DFT results

[rSCAN] Ti2PtCuIn2 [P-6m2, hexagonal]: volume per atom = 17 Å³ per atom